Within r²SCAN, KScHf2O6 in Amm2 is found to have a hole mass (harmonic mean over directions) of 1.758 m_e.